{"compound": "Sb4As2SeS2", "space_group": "C2/m", "method": "LDA", "remark": "doubtful: it includes the strain energy of another functional's geometry", "excess enthalpy over a mechanical mixture of C2/m Sb4As2Se3 and C2/m Sb4As2S3 [meV per atom]": 6.934}